Simulation summary

Calculations on VBiO4 in No. 115 with SevenNet-0 (machine-learned potential) (remark: doubtful: it relaxed to a cell whose proportions differ from the given one's by over 8%) yield a lowest optical phonon at the zone centre (negative if imaginary) of -185.2 cm⁻¹.

With DFT (LDA), we obtain for AlBNP in No. 187 a lowest optical phonon at the zone centre (negative if imaginary) of 51.42 cm⁻¹.

With DFT (PBEsol), we obtain for rock-salt NaBr in Fm-3m (+1.5% biaxial strain in the (001) plane) a lowest optical phonon at the zone centre (negative if imaginary) of 119.3 cm⁻¹.

Calculations on wurtzite InAs in P63mc with PET-OMat-S (machine-learned potential) yield a lowest optical phonon at the zone centre (negative if imaginary) of 41.27 cm⁻¹.

Calculations on a 2D form of GaSe (+1.6% uniaxial strain along the shortest lattice vector) with PET-MAD-S 1.6+D3(BJ) (machine-learned potential) yield a lowest optical phonon at the zone centre (negative if imaginary) of 53.31 cm⁻¹.

With DFT (PBEsol), we obtain for AlGaIn2Se6 in No. 187 a lowest optical phonon at the zone centre (negative if imaginary) of -125.6 cm⁻¹.

Calculations on PbCa2BaSe in No. 123 with DFT (PBE) yield a lowest optical phonon at the zone centre (negative if imaginary) of -68.91 cm⁻¹.

Calculations on a 2D form of WSSe (isotropic in-plane strain of +2%) with DFT (PBEsol) yield a lowest optical phonon at the zone centre (negative if imaginary) of 199.8 cm⁻¹.

Calculations on FeMnC2O6 in No. 148 with PET-OMat-S (machine-learned potential) yield a lowest optical phonon at the zone centre (negative if imaginary) of 168.4 cm⁻¹.

Calculations on β-SbO2 in C2/c (+3% uniaxial strain along [100], other dimensions held) with DFT (PBEsol) yield a lowest optical phonon at the zone centre (negative if imaginary) of 73.23 cm⁻¹.

Calculations on L12 AuAg3 with DFT (LDA) yield a lowest optical phonon at the zone centre (negative if imaginary) of 110.2 cm⁻¹.

With MACE-MPA-0 (machine-learned potential), we obtain for BiLaBaH8 in No. 5 a lowest optical phonon at the zone centre (negative if imaginary) of -730.5 cm⁻¹.